Simulation summary

r2SCAN predicts that tetragonal WPdPt6 [P4/mmm, #123] has an interband ε2 (0.5 eV) of 97, an interband ε2 (0.75 eV) of 68, an interband ε2 (1 eV) of 65, an interband ε2 (1.25 eV) of 72, an interband ε2 (1.5 eV) of 75 and an interband ε2 (2 eV) of 36. r2SCAN predicts that orthorhombic SrIr2Al10 [Cmcm, #63] has an interband ε2 (0.5 eV) of 42, an interband ε2 (0.75 eV) of 35, an interband ε2 (1 eV) of 35, an interband ε2 (1.25 eV) of 33, an interband ε2 (1.5 eV) of 33 and an interband ε2 (2 eV) of 36. r2SCAN gives hexagonal Pd6BiSb2 [P-62m, #189] an interband ε2 (0.5 eV) of 50, an interband ε2 (0.75 eV) of 33, an interband ε2 (1 eV) of 22, an interband ε2 (1.25 eV) of 20, an interband ε2 (1.5 eV) of 20 and an interband ε2 (2 eV) of 16. r2SCAN gives hexagonal TmAgPb [P-62m, #189] an interband ε2 (3 eV) of 19 and an interband ε2 (5 eV) of 7.1. r2SCAN gives tetragonal WFe3Al2 [P4/mmm, #123] an interband ε2 (0.5 eV) of 36, an interband ε2 (0.75 eV) of 34, an interband ε2 (1 eV) of 42, an interband ε2 (1.25 eV) of 38, an interband ε2 (1.5 eV) of 32 and an interband ε2 (2 eV) of 19. r2SCAN predicts that orthorhombic VCr2Mn [Immm, #71] has an interband ε2 (3 eV) of 23 and an interband ε2 (5 eV) of 11. r2SCAN gives Ni8SiB2 [C2/m] an interband ε2 (0.5 eV) of 109, an interband ε2 (0.75 eV) of 64, an interband ε2 (1 eV) of 45, an interband ε2 (1.25 eV) of 32, an interband ε2 (1.5 eV) of 25 and an interband ε2 (2 eV) of 16. r2SCAN gives Sc3AgZn8 [P3m1] an interband ε2 (3 eV) of 12 and an interband ε2 (5 eV) of 12. r2SCAN gives HfTaGa [Fmmm] an interband ε2 (0.5 eV) of 49, an interband ε2 (0.75 eV) of 34, an interband ε2 (1 eV) of 31, an interband ε2 (1.25 eV) of 26, an interband ε2 (1.5 eV) of 24 and an interband ε2 (2 eV) of 18. r2SCAN predicts that cubic Mg12PdCu6 [Im-3, #204] has an interband ε2 (0.5 eV) of 91, an interband ε2 (0.75 eV) of 84, an interband ε2 (1 eV) of 98, an interband ε2 (1.25 eV) of 56, an interband ε2 (1.5 eV) of 31 and an interband ε2 (2 eV) of 14. r2SCAN predicts that HoCu4Au [F-43m] has an interband ε2 (0.5 eV) of 165, an interband ε2 (0.75 eV) of 54, an interband ε2 (1 eV) of 20, an interband ε2 (1.25 eV) of 7.6, an interband ε2 (1.5 eV) of 7.4 and an interband ε2 (2 eV) of 12. r2SCAN predicts that tetragonal Y2Au3Al4Ge [P-4m2, #115] has an interband ε2 (0.5 eV) of 64, an interband ε2 (0.75 eV) of 43, an interband ε2 (1 eV) of 33, an interband ε2 (1.25 eV) of 21, an interband ε2 (1.5 eV) of 18 and an interband ε2 (2 eV) of 17. r2SCAN predicts that trigonal NiPt3Ag2 [P-3m1, #164] has an interband ε2 (0.5 eV) of 57, an interband ε2 (0.75 eV) of 46, an interband ε2 (1 eV) of 32, an interband ε2 (1.25 eV) of 24, an interband ε2 (1.5 eV) of 21 and an interband ε2 (2 eV) of 14. r2SCAN predicts that tetragonal Nb4NiP [P4/mcc, #124] has an interband ε2 (0.5 eV) of 84, an interband ε2 (0.75 eV) of 52, an interband ε2 (1 eV) of 49, an interband ε2 (1.25 eV) of 43, an interband ε2 (1.5 eV) of 45 and an interband ε2 (2 eV) of 32. r2SCAN predicts that Mg8In2Ga [C2/m] has an interband ε2 (0.5 eV) of 128, an interband ε2 (0.75 eV) of 87, an interband ε2 (1 eV) of 65, an interband ε2 (1.25 eV) of 49, an interband ε2 (1.5 eV) of 35 and an interband ε2 (2 eV) of 16. r2SCAN predicts that orthorhombic Pd4SnTe [Cmcm, #63] has an interband ε2 (3 eV) of 11 and an interband ε2 (5 eV) of 7.1. r2SCAN predicts that monoclinic Mo2Pt [C2/m, #12] has an interband ε2 (0.5 eV) of 97, an interband ε2 (0.75 eV) of 78, an interband ε2 (1 eV) of 63, an interband ε2 (1.25 eV) of 51, an interband ε2 (1.5 eV) of 48 and an interband ε2 (2 eV) of 38. r2SCAN gives rhombohedral Pt3Au2 [R-3m, #166] an interband ε2 (3 eV) of 10 and an interband ε2 (5 eV) of 5.0. r2SCAN predicts that tetragonal Mo2Rh [I4/mmm, #139] has an interband ε2 (0.5 eV) of 47, an interband ε2 (0.75 eV) of 48, an interband ε2 (1 eV) of 51, an interband ε2 (1.25 eV) of 71, an interband ε2 (1.5 eV) of 50 and an interband ε2 (2 eV) of 39. r2SCAN predicts that orthorhombic Tm2Au [Pnma, #62] has an interband ε2 (0.5 eV) of 44, an interband ε2 (0.75 eV) of 29, an interband ε2 (1 eV) of 23, an interband ε2 (1.25 eV) of 26, an interband ε2 (1.5 eV) of 20 and an interband ε2 (2 eV) of 19. r2SCAN gives tetragonal TaCo2Cu [P4/mmm, #123] an interband ε2 (3 eV) of 29 and an interband ε2 (5 eV) of 9.3. r2SCAN gives cubic PuRh3 [Pm-3m, #221] an interband ε2 (0.5 eV) of 52, an interband ε2 (0.75 eV) of 47, an interband ε2 (1 eV) of 42, an interband ε2 (1.25 eV) of 31, an interband ε2 (1.5 eV) of 32 and an interband ε2 (2 eV) of 29. r2SCAN predicts that orthorhombic Y3Zn2Ga9 [Immm, #71] has an interband ε2 (3 eV) of 21 and an interband ε2 (5 eV) of 7.1. r2SCAN gives tetragonal La2Pd4As3Te [P-4m2, #115] an interband ε2 (0.5 eV) of 52, an interband ε2 (0.75 eV) of 33, an interband ε2 (1 eV) of 21, an interband ε2 (1.25 eV) of 15, an interband ε2 (1.5 eV) of 12 and an interband ε2 (2 eV) of 14. r2SCAN predicts that Rh2SiSb [P21/m] has an interband ε2 (3 eV) of 15 and an interband ε2 (5 eV) of 12. r2SCAN gives rhombohedral Sr2CuZn6Al [R-3m, #166] an interband ε2 (3 eV) of 10 and an interband ε2 (5 eV) of 3.7. r2SCAN gives Zr4PtN2 [Cmcm] an interband ε2 (0.5 eV) of 56, an interband ε2 (0.75 eV) of 45, an interband ε2 (1 eV) of 31, an interband ε2 (1.25 eV) of 26, an interband ε2 (1.5 eV) of 21 and an interband ε2 (2 eV) of 16. r2SCAN predicts that tetragonal Pd7BiP2 [I4/mmm, #139] has an interband ε2 (0.5 eV) of 45, an interband ε2 (0.75 eV) of 50, an interband ε2 (1 eV) of 52, an interband ε2 (1.25 eV) of 29, an interband ε2 (1.5 eV) of 21 and an interband ε2 (2 eV) of 15. r2SCAN predicts that tetragonal Sr2Pt3AlGe4 [P-4m2, #115] has an interband ε2 (3 eV) of 9.2 and an interband ε2 (5 eV) of 6.8. r2SCAN gives monoclinic MgPdAu [Cm, #8] an interband ε2 (3 eV) of 9.1 and an interband ε2 (5 eV) of 4.7. r2SCAN predicts that Ni5Ir [P-62m] has an interband ε2 (0.5 eV) of 123, an interband ε2 (0.75 eV) of 78, an interband ε2 (1 eV) of 56, an interband ε2 (1.25 eV) of 46, an interband ε2 (1.5 eV) of 42 and an interband ε2 (2 eV) of 30. r2SCAN predicts that Hf4Sn2CN [P-3m1] has an interband ε2 (0.5 eV) of 53, an interband ε2 (0.75 eV) of 32, an interband ε2 (1 eV) of 30, an interband ε2 (1.25 eV) of 24, an interband ε2 (1.5 eV) of 18 and an interband ε2 (2 eV) of 16.